Calculated properties

Formula	Symmetry	Method	Result
AlNi5Sc2B2	P4/mbm	r²SCAN	wavelength at the reflectance minimum 490 nm; reflectance R(λ_dip) 38 %
HfSc2Rb2Te6	C2/m	r²SCAN+rVV10 shifted to the HSE06 gap	refractive index at 589 nm normal to the ab plane 2.80; refractive index na at 589 nm 3.75; refractive index at 589 nm for light polarized along b 3.75
SnNi9Ti2	P4/mmm	r²SCAN	intraband plasma frequency 1.96 eV; Fermi velocity vF (rms) 3.44 ×10⁵ m/s; ρ0λ product 47.7 ×10⁻¹⁶ Ω m²; ωp,min 1.33 eV; max. plasma freq. 2.21 eV; product of resistivity and electron mean free path along the most favourable axis 37.5 ×10⁻¹⁶ Ω m²
Rh2NiSc6	Fmmm	r²SCAN	maximum ρλ over the transport axes 20.4 ×10⁻¹⁶ Ω m²; spin polarization of the current -8 %
Ti6Mo5Ni	Cmmm	r²SCAN	ΔHf -0.10 eV atom⁻¹
Bi2DyO4Cl	P4/mmm	r²SCAN	shear elastic modulus 41.3 GPa; tensile modulus 105 GPa; lateral contraction ratio ν 0.28; theoretical density 8.45 g/cm3; incompressibility K 70.0 GPa; universal anisotropy index A^U 2.0
C4H12CuN10O2	P2_1/c	HSE06	computed lowest direct bandgap 4.25 eV
SrO2	Immm	r²SCAN	dE_g/dP 20.4 meV/GPa; computed bandgap volume deformation potential αV -1.68 eV; computed change in the smallest direct energy gap per unit volumetric strain -1.11 eV; incompressibility K 82.1 GPa